{"compound": "tetragonal Cs₂GeXeF₆", "space_group": "I4/mmm", "method": "a fit to the RPA's screening (on r2SCAN's bands)", "inverse range of the screening [Å⁻¹]": 1.32}
{"compound": "orthorhombic SnSe", "space_group": "Pnma", "method": "a fit to the RPA's screening (on r2SCAN's bands)", "inverse range of the screening [Å⁻¹]": 1.19}
{"compound": "rhombohedral BaSrPI", "space_group": "R3m", "method": "a fit to the RPA's screening (on r2SCAN's bands)", "inverse range of the screening [Å⁻¹]": 1.15}
{"compound": "monoclinic Li₃Al₂H₈(BH₄)", "space_group": "P2₁/c", "method": "a fit to the RPA's screening (on r2SCAN's bands)", "inverse range of the screening [Å⁻¹]": 1.16}
{"compound": "orthorhombic BeSiN₂", "method": "a fit to the RPA's screening (on r2SCAN's bands)", "inverse range of the screening [Å⁻¹]": 1.49}
{"compound": "Cs2P3", "space_group": "Fmmm", "method": "a fit to the RPA's screening (on r2SCAN's bands)", "inverse range of the screening [Å⁻¹]": 1.14}
{"compound": "orthorhombic TlPbI₃", "space_group": "Cmcm", "method": "a fit to the RPA's screening (on r2SCAN's bands)", "inverse range of the screening [Å⁻¹]": 1.12}
{"compound": "rhombohedral ordered AgBr₀.₅Cl₁.₅", "space_group": "R3̄m", "method": "a fit to the RPA's screening (on r2SCAN's bands)", "inverse range of the screening [Å⁻¹]": 1.23}
{"compound": "tetragonal K₃BP₂", "space_group": "P4₂/mnm", "method": "a fit to the RPA's screening (on r2SCAN's bands)", "inverse range of the screening [Å⁻¹]": 1.10}
{"compound": "orthorhombic CuSbS₂", "space_group": "Pnma", "method": "a fit to the RPA's screening (on r2SCAN's bands)", "inverse range of the screening [Å⁻¹]": 1.28}
{"compound": "BaBe2(BO3)2", "space_group": "Fddd", "method": "a fit to the RPA's screening (on r2SCAN's bands)", "inverse range of the screening [Å⁻¹]": 1.43}
{"compound": "SrY2Se4", "space_group": "C2/m", "method": "a fit to the RPA's screening (on r2SCAN's bands)", "inverse range of the screening [Å⁻¹]": 1.20}
{"compound": "tetragonal Tl₄SnS₄", "space_group": "P4̄2₁c", "method": "a fit to the RPA's screening (on r2SCAN's bands)", "inverse range of the screening [Å⁻¹]": 1.15}
{"compound": "rhombohedral ordered In₀.₅Ga₀.₅Se", "space_group": "R3m", "method": "a fit to the RPA's screening (on r2SCAN's bands)", "inverse range of the screening [Å⁻¹]": 1.18}
{"compound": "LiBO2", "space_group": "I-42d", "method": "a fit to the RPA's screening (on r2SCAN's bands)", "inverse range of the screening [Å⁻¹]": 1.54}
{"compound": "trigonal BiAs₂Te₃I₃", "space_group": "P31m", "method": "a fit to the RPA's screening (on r2SCAN's bands)", "inverse range of the screening [Å⁻¹]": 1.15}
{"compound": "monoclinic InTeCl", "space_group": "P2₁/c", "method": "a fit to the RPA's screening (on r2SCAN's bands)", "inverse range of the screening [Å⁻¹]": 1.17}
{"compound": "CsCl-type CsAu", "space_group": "Pm3̄m", "method": "a fit to the RPA's screening (on r2SCAN's bands)", "inverse range of the screening [Å⁻¹]": 1.15}
{"compound": "Cs2AgRhCl6", "space_group": "Fm-3m", "method": "a fit to the RPA's screening (on r2SCAN's bands)", "inverse range of the screening [Å⁻¹]": 1.25}
{"compound": "tetragonal LiGaO₂", "space_group": "P4₁2₁2", "method": "a fit to the RPA's screening (on r2SCAN's bands)", "inverse range of the screening [Å⁻¹]": 1.36}
{"compound": "trigonal CaAlSiH", "space_group": "P3m1", "method": "a fit to the RPA's screening (on r2SCAN's bands)", "inverse range of the screening [Å⁻¹]": 1.20}
{"compound": "K2NaP", "space_group": "P63/mmc", "method": "a fit to the RPA's screening (on r2SCAN's bands)", "inverse range of the screening [Å⁻¹]": 1.05}
{"compound": "Li3InBr6", "space_group": "C2/m", "method": "a fit to the RPA's screening (on r2SCAN's bands)", "inverse range of the screening [Å⁻¹]": 1.19}
{"compound": "tetragonal CdSiP₂", "space_group": "I4̄2d", "method": "a fit to the RPA's screening (on r2SCAN's bands)", "inverse range of the screening [Å⁻¹]": 1.24}